Simulation summary

Crystal	Case	Theory	Remark	Segregation energy from a substitutional site in bulk MoSi2 (negative if bound) [eV]
B substituting for Si at the (211) twin boundary in C11b MoSi2	substituting on the most open Si site, one solute atom per 0.85 nm²	DFT-r2SCAN	not checked against measurements	-0.16
Ti substituting for Si at the tetragonal MoSi2(110)/Ta-terminated WC-type TaN(0001) coincidence interface	substituting for Si 1.0 Å from the interface plane, one solute atom per 0.71 nm², matched at 4:9 surface cells, rotated by 0.1°, TaN strained by 2.8% and 2.5%	DFT-r2SCAN	not checked against measurements; an idealized interface, with no sites tried inside the TaN	-1.03
As substituting for Si at the coincidence interface of tetragonal MoSi2(110) with N-terminated TiN(111)	substituting on the most open Si site, one solute atom per 0.71 nm², matched at 4:9 surface cells, rotated by 0.1°, TiN strained by 0.9% and 0.6%	DFT-r2SCAN	not checked against measurements; an idealized interface, with no sites tried inside the TiN	-0.93